Calculated properties

- Sc2SbSe(100) slab (Pnma), t_film = 16.9 Å: optPBE-vdW work function φ 4.32 eV
- ZnSr2GeN (P2_1/m): HISS calculated E_gap 0.00 eV
- U2Co2Sn (P4/mbm), (100) surface, 3.6 Å film: PBEsol+SOC specific surface energy 1.96 J m-2
- NaSrPb3B3N6 (R-3m): DFT-r2SCAN mean atomic volume 15.5 Å³ per atom